First-principles data

Q: What does r2SCAN+U give for MnZrO3 [P63cm]?
A: The nearest neighbours (Mn–O) is 2.06 Å and the nearest neighbours (Zr–O) is 2.07 Å.

Q: What does DFT-r2SCAN give for FeRu3Al4 [I4/mmm]?
A: The nearest neighbours (Ru–Al) is 2.52 Å and the nearest neighbours (Fe–Al) is 2.59 Å.

Q: What does r2SCAN+rVV10 give for C8H6F3N5O2 [#2]?
A: The nearest neighbours (H–N) is 1.05 Å, the nearest neighbours (C–H) is 1.08 Å, the nearest neighbours (C–O) is 1.25 Å, the nearest neighbours (N–N) is 1.31 Å, the nearest neighbours (C–N) is 1.33 Å and the nearest neighbours (C–F) is 1.34 Å.

Q: What does DFT-r2SCAN give for intermetallic MoRh5 [#65]?
A: The nearest neighbours (Mo–Rh) is 2.64 Å and the nearest neighbours (Rh–Rh) is 2.65 Å.

Q: What does DFT-r2SCAN give for calcium copper phosphide (Ca4CuP3) [#194]?
A: The nearest neighbours (Cu–P) is 2.51 Å and the nearest neighbours (Ca–P) is 2.69 Å.

Q: What does DFT-r2SCAN give for indium osmium oxide (InOsO4) [#14]?
A: The nearest neighbours (Os–O) is 1.93 Å and the nearest neighbours (In–O) is 2.10 Å.

Task: estimate the DFT-r2SCAN result for intermetallic Nb3Ru4Zn [#139].
Answer: nearest neighbours (Nb–Ru) 2.66 Å and nearest neighbours (Ru–Zn) 2.69 Å

Q: What does DFT-r2SCAN give for calcium magnesium palladium arsenide (Ca2MgPd3As4) [#115]?
A: The nearest neighbours (Pd–As) is 2.48 Å, the nearest neighbours (Mg–As) is 2.65 Å and the nearest neighbours (Ca–As) is 3.23 Å.

Task: estimate the r2SCAN+rVV10 result for CsLiY2S4 [Cmcm].
Answer: nearest neighbours (Li–S) 2.35 Å, nearest neighbours (Y–S) 2.71 Å and nearest neighbours (Cs–S) 3.36 Å

Task: estimate the r2SCAN+U result for gallium vanadium molybdenum oxide (Ga2VMoO6) [#15].
Answer: nearest neighbours (Ga–O) 1.81 Å, nearest neighbours (V–O) 1.92 Å and nearest neighbours (Mo–O) 2.13 Å

Q: What does DFT-r2SCAN give for YZrGa3 [Cmcm]?
A: The nearest neighbours (Ga–Ga) is 2.37 Å, the nearest neighbours (Zr–Ga) is 2.78 Å and the nearest neighbours (Y–Ga) is 3.08 Å.

Task: estimate the DFT-r2SCAN result for niobium cobalt ruthenium boride (Nb2CoRu5B2) [#127].
Answer: nearest neighbours (Ru–B) 2.16 Å, nearest neighbours (Co–Ru) 2.56 Å and nearest neighbours (Nb–B) 2.59 Å

Q: What does DFT-r2SCAN give for intermetallic NbPt8Ga2 [#12]?
A: The nearest neighbours (Pt–Ga) is 2.54 Å and the nearest neighbours (Nb–Pt) is 2.71 Å.

Task: estimate the DFT-r2SCAN result for Mg8Pt4B [Fd-3m].
Answer: nearest neighbours (Pt–B) 2.11 Å, nearest neighbours (Mg–B) 2.65 Å and nearest neighbours (Mg–Pt) 2.68 Å

Q: What does r2SCAN+rVV10 give for rubidium sodium lutetium chloride (Rb2NaLuCl6) [#225]?
A: The nearest neighbours (Lu–Cl) is 2.56 Å, the nearest neighbours (Na–Cl) is 2.66 Å and the nearest neighbours (Rb–Cl) is 3.69 Å.

Q: What does DFT-r2SCAN give for intermetallic Ca8Ga2Al [#71]?
A: The nearest neighbours (Ca–Ga) is 3.19 Å, the nearest neighbours (Ca–Ca) is 3.25 Å and the nearest neighbours (Ca–Al) is 3.41 Å.

Task: estimate the DFT-r2SCAN result for BiGa3(BO3)4 [#155].
Answer: nearest neighbours (B–O) 1.37 Å, nearest neighbours (Ga–O) 1.93 Å and nearest neighbours (Bi–O) 2.39 Å

Task: estimate the r2SCAN+rVV10 result for sodium praseodymium terbium telluride (Na3Pr2TbTe6) [#12].
Answer: nearest neighbours (Tb–Te) 3.11 Å, nearest neighbours (Pr–Te) 3.19 Å and nearest neighbours (Na–Te) 3.20 Å

Task: estimate the DFT-r2SCAN result for Tl3Cd2SbO6 [C2/m].
Answer: nearest neighbours (Sb–O) 2.01 Å, nearest neighbours (Cd–O) 2.28 Å and nearest neighbours (Tl–O) 2.72 Å

Task: estimate the r2SCAN+rVV10 result for rubidium tin sulfide (Rb2Sn2S5) [#15].
Answer: nearest neighbours (Sn–S) 2.42 Å and nearest neighbours (Rb–S) 3.23 Å

Q: What does DFT-r2SCAN give for ZrCu2Zn [Fm-3m]?
A: The nearest neighbours (Cu–Zn) is 2.67 Å and the nearest neighbours (Zr–Cu) is 2.67 Å.

Q: What does DFT-r2SCAN give for intermetallic Mg7Au2 [#164]?
A: The nearest neighbours (Mg–Au) is 2.69 Å and the nearest neighbours (Mg–Mg) is 2.87 Å.

Q: What does DFT-r2SCAN give for intermetallic Mg2RhIrSn4 [#38]?
A: The nearest neighbours (Rh–Sn) is 2.72 Å, the nearest neighbours (Ir–Sn) is 2.73 Å, the nearest neighbours (Mg–Rh) is 2.80 Å and the nearest neighbours (Mg–Ir) is 2.81 Å.

Q: What does DFT-r2SCAN give for intermetallic Sr2LaAg [#99]?
A: The nearest neighbours (La–Ag) is 3.26 Å, the nearest neighbours (Sr–Ag) is 3.44 Å and the nearest neighbours (Sr–Sr) is 3.94 Å.